DFT results

Formula  Symmetry  Case  Theory  Result
NH₄AgZn₂F₆(210)  Pmn2₁, orthorhombic  -  r²SCAN  E_surf 0.54 J m-2
Li₃Rh₄AgCd₄Sn₄  P-43m, cubic  -  r2SCAN+rVV10  mean atomic volume 16.8 Å3/atom
Ca₄Y₂GeSe₅  C2/m, monoclinic  -  r²SCAN  shear modulus 38 GPa; Young's modulus 93 GPa
RbMgSb  P4/nmm, tetragonal  gap: HSE06, wavelength: 589, thickness: 500  r²SCAN  calculated EP at the smallest direct gap 0.00 eV
Ta₄CN₃(10-10)  P-6m2, hexagonal  -  r²SCAN  E_surf 3.05 J m-2
ZnBe3Te4  R3m  -  r2SCAN+rVV10  calculated minimum direct band gap 2.88 eV
LaIr2Ga3  P6/mmm  -  r²SCAN  volumetric mass density 11.21 g/cm3; ΔE vs. competing phases 149 meV atom⁻¹; atomization energy per atom 5.07 eV atom⁻¹; total density of states (TDOS) at EF 0.62 per eV per atom
K3NaZn12O14  Pm  Li on Zn's site  the study of a defect (r2SCAN+rVV10, against HSE06's band edges, with one trapped carrier's self-interaction removed)  dopant defect formation energy with EF at the centre of the gap 0.29 eV
W₂₃Sn₃Bi₃  P4mm, tetragonal  -  r2SCAN+rVV10  volumetric mass density 15.89 g/cm3; atomization energy per atom 7.20 eV atom⁻¹; total density of states (TDOS) at EF 0.436 per eV per atom
LaPb₇(111)  Fm-3m, cubic  slab: large  RPBE  DFT (RPBE) adsorption energy for F* -1.75 eV
SiHSeF  Pm, monoclinic  -  r2SCAN+rVV10  bulk modulus B0 16 GPa
Ni2Pd3Be3  P4/mmm  -  r²SCAN  shear modulus 84 GPa; Young's modulus 219 GPa
EuMgHg₁₀Se₄S₈  P1, triclinic  -  HSE06  calculated minimum direct band gap 0.38 eV
Zr3Ni5Pt4  P-3m1  -  r²SCAN  magnetic moment 0.00 Bohr magnetons per atom
ScGeCl  P4/nmm, tetragonal  -  r2SCAN+rVV10  volumetric mass density 4.55 g/cm3; ΔE vs. competing phases 110 meV atom⁻¹; atomization energy per atom 4.61 eV atom⁻¹; total density of states (TDOS) at EF 0.20 per eV per atom
CsNaO  R-3m, rhombohedral  -  HSE06  calculated E_gap 2.64 eV
Sc₃HfOs₈(11-22)  P3m1, trigonal  -  r²SCAN  E_surf 2.73 J m-2
Co₁₅Au₅N₄  P-3m1, trigonal  -  r²SCAN  shear modulus 87 GPa; Young's modulus 227 GPa
Ca8Ga12O25(O2)  Amm2  -  HSE06  calculated E_gap 4.19 eV
Fe₂TiAl(100)  Fm-3m, cubic  -  RPBE  DFT (RPBE) adsorption energy for N* -1.68 eV
Y₂FeOs₃Si₄  P-4m2, tetragonal  -  r²SCAN  volumetric mass density 9.30 g/cm3; ΔE vs. competing phases 18 meV atom⁻¹; atomization energy per atom 6.31 eV atom⁻¹; total density of states (TDOS) at EF 0.51 per eV per atom
Cu16Cd8Sn7MoTe24Se7Br  Cm  -  r2SCAN+rVV10  shear modulus 18 GPa; Young's modulus 49 GPa
Y₃SbO₆  C2/c, monoclinic  -  HSE06  E_form -3.00 eV atom⁻¹
Cs₆Rb₃Al₃H₄F₁₄  Immm, orthorhombic  -  r²SCAN  mean atomic volume 18.4 Å3/atom